Calculated properties

According to r²SCAN+rVV10, Lu-doped Pbcn HfO₂ (6.25 cat.% Lu) with compensating O vacancies on 1.56% of O sites (in-plane lattice fixed to the polar phase's (001) plane at -2% biaxial strain, most stable orientation of this phase, one Hf₃₀Lu₂O₆₃ special quasirandom structure) has a mean Bader charge of Lu of 2.22 e, a mean Bader charge of Hf of 2.73 e and a mean Bader charge of O of -1.37 e.
According to LAK on r²SCAN geometries, a Ga atom (bonded to 5 O; 3.39 Å from the defect) at an O vacancy (charge +2; the missing O was bonded to 3 In and 1 Zn; nearest metals In at 2.3 Å, In at 2.3 Å, In at 2.4 Å, Zn at 2.8 Å and Zn at 3.3 Å) in amorphous In-Ga-Zn-O (In:Ga:Zn = 2:1:3) (remark: such values missed their lab check; a learned potential made the glass) has a quadrupole coupling C_Q of ⁷¹Ga of 9.0 MHz.
At the HSE06//r²SCAN+rVV10 level, the removal of one surface atom as GaF3(g) on hydroxylated β-Ga₂O₃(010) (5.8 terminal and 5.8 bridging OH/nm²) after adsorption of 2.9 HF/nm² (cell area 1.37 nm²) (remark: not checked against measurements; an upper bound; the starting surface has a lower form) shows a removal energy (at the easiest site found, with any ligands taken from the surface) of 4.60 eV.
At the r2SCAN level, an O atom (bonded to 3 In and 1 Zn; 2.97 Å from the defect) at an O vacancy with one H 4.2 Å away (charge +1; as H on metal; the missing O was bonded to 3 In and 1 Zn; the metals nearest to the vacant site are In at 2.0 Å, In at 2.3 Å, In at 2.5 Å, Zn at 2.6 Å and Zn at 2.6 Å) in amorphous In-Zn-O with In:Zn = 1:1 (remark: not checked against measurements; a learned potential made the glass; without the cell's charged background, about 0.2 eV higher per unit of positive charge; with the core hole its sign may differ) shows an initial-state O 1s binding-energy shift (relative to its element's mean in the defect-free film) of -0.22 eV and an initial-state O 1s binding-energy shift (relative to the same atom without the defect) of -0.22 eV.
According to PBEsol, Cr at the Rh(111)/α-Al₂O₃(0001) coincidence interface with Al-terminated α-Al₂O₃ (area per solute 0.75 nm², supercell with 3:1 surface cells, rotation angle 30°, in-plane strains in Al₂O₃ of -2.2% and -2.2%) (remark: the same calculation in r2SCAN missed its lab check; an idealized interface, with no sites tried inside the Al2O3; the cell's two interfaces act on each other across the thin layer) has a Rice-Wang change in the work of separation per solute atom (negative if embrittling) (solute on the Rh fracture surface) of 0.00 eV.
At the BEEF-vdW on rev-vdW-DF2 geometries level, an ordered monolayer of the sulfonic acid C18H38O3S (R-SO3H → RSO3* + ½ H2, R = octadecyl) on bare Al(111) surface (2-molecule cell, 4.15 molecules/nm²) (remark: not checked against measurements) shows a work function of the uncoated surface of 4.27 eV.
At the r2SCAN level, an extra Ru atom in amorphous TiSi2O6 (charge -1, mean over cells' lowest sites) (remark: a learned potential made the glass) shows a Bader charge of Ru of 0.23 e and a net spin moment of 1 μB.
According to ωB97M-V/C-PCM//B3LYP-D4, H₃O⁺-assisted cleavage of the Si–Ge bond by HF in water for the SiH(OH)₂-GeH₃ cluster model of SiGe (reactants plus 3 explicit H2O, preformed etchant complex conc. 1 M, associative mechanism) (remark: this method missed its lab check; the change with temperature is unreliable; ωB97M-V's barriers for Ge and SiGe are far above those from measured etch rates) has a log10 of the Eyring rate per bond in s⁻¹ (80 °C, 1 mol/L of preassociated etchant) of -2.0.
According to r²SCAN + transition-state theory, interstitial H in amorphous In-Hf-Zn oxide (In:Hf:Zn = 3:1:2) (145-atom sample no. 5) (remark: a learned potential made the glass; the activation energy is too high, to judge by measurements on In-Ga-Zn oxides) has a log10 of the defect's diffusivity in cm²/s (at 100 °C, Fermi level at the conduction band minimum, with trapping at charge -1) of -19.1, a log10 of the defect's diffusivity in cm²/s (at 200 °C, Fermi level at the conduction band minimum, with trapping at charge -1) of -15.4, a log10 of the defect's diffusivity in cm²/s (at 300 °C, Fermi level at the conduction band minimum, with trapping at charge -1) of -13.0 and a log10 of the defect's diffusivity in cm²/s (at 400 °C, Fermi level at the conduction band minimum, with trapping at charge -1) of -11.3.
At the HSE06 ΔSCF on r²SCAN+rVV10 geometries level, a Hf atom (bonded to 4 Cl, and to 2 N of the surface) of intact adsorbed HfCl4 on pristine GaN (101̄0) facet (surface coverage 1.01 nm⁻²) (remark: not checked against measurements; less sure, as electrons probably drifted into a level that the hole pulls down; less sure for a transition metal in a compound) shows a core-level Hf 4f7/2 binding-energy shift (relative to Hf bonded to 4 Cl in gaseous HfCl4) of -1.99 eV.
According to rev-vdW-DF2, the reaction Ni(CH3CH(CH3)NC(CH3)NC(CH3)CH3)(iPr-amd)* → Ni(iPr-amd)* + CH3CH(CH3)NC(CH3)NC(CH3)CH3* on Al-terminated Ni2Al3(10-11) (iPr-amd: N,N'-diisopropylacetamidinate) (remark: this method missed its lab check; the saddle has no imaginary mode on a rigid slab) has an activation barrier from the adsorbed reactant of 0.47 eV.
At the ωB97M-V/SMD//B3LYP-D4 level, the first intermediate in the aqueous cleavage of the Si-O bond of Si(CH3)(OH)2-OSiH3 (a cluster model of a low-k organosilicate) by HF (4 further explicit waters, etchant at 1 mol/L, associative path; at this point: adduct) shows a Si-O Wiberg bond order (bond to the leaving group) of 0.53, an intrinsic atomic orbital charge on the central Si of 1.80 e, an intrinsic atomic orbital charge on the leaving O of -1.02 e and a Si-F Wiberg bond order (new bond) of 0.41.
At the RPBE//r²SCAN+rVV10 level, the etch step (*Ge)SiBr3 + H(g) → *Ge• + SiHBr3(g) (H• breaking the last Si-Ge back bond, from the Si side) on Ge(111):H with one H per top Ge (cell area 1.25 nm²) (remark: r2SCAN+rVV10 missed its lab check on barriers; no saddle was found; semilocal DFT tends to lower or remove radicals' barriers) shows an overall barrier (largest rise from any state to a later one, desorption included) of 0.00 eV.
At the r²SCAN on HSE06 geometries level, lanthanum substituting for aluminum neighboring yttrium substituting for aluminum (La_Al–Y_Al) in sapphire (alumina) (q = -1, S = 1/2, approximately C1 symmetry) shows a net spin on all the Al atoms of 0.09 electrons, a net spin on all the La atoms of 0.24 electrons, a net spin on all the O atoms of 0.37 electrons and a net spin on all the Y atoms of 0.30 electrons.
According to LAK on r²SCAN geometries, a Zn atom (bonded to 4 O at 1.92 to 2.44 Å) in amorphous In-Zn-O with In:Zn = 1:5 (no defects, quench #3) (remark: such values missed their lab check; a learned potential made the glass) has a quadrupole coupling C_Q of ⁶⁷Zn of 43.0 MHz.
At the PBEsol on HSE06 geometries level, lead substituting for silicon (Pb_Si) in beta-silicon nitride (q = -1, S = 1/2, approximate Cs symmetry) (remark: this charge is never the stable one) shows a net spin on all the N atoms of 0.64 electrons, a net spin on all the Pb atoms of 0.27 electrons and a net spin on all the Si atoms of 0.09 electrons.